Computed values

GGA-PBEsol run on CuInP2S6-type monolayer of CuGaP2Se6 in its polar form, the polar form is taken with its dipole pointing up, doped by two symmetric gates, carriers at 300 K, atoms held fixed (remark: not checked against measurements; rough if the carriers fill a light pocket) finished: electron chemical potential referenced to the valence band maximum (VBM) at a hole density p_2D = 10×10¹³ cm⁻² = -109 meV, electron chemical potential referenced to the valence band maximum (VBM) at a hole density p_2D = 3×10¹³ cm⁻² = -38 meV, electron chemical potential referenced to the valence band maximum (VBM) at a hole density p_2D = 1×10¹³ cm⁻² = 3 meV, Fermi level relative to the conduction band minimum at an electron density of 1×10¹³ cm⁻² = 149 meV, Fermi level relative to the conduction band minimum at an electron density of 3×10¹³ cm⁻² = 352 meV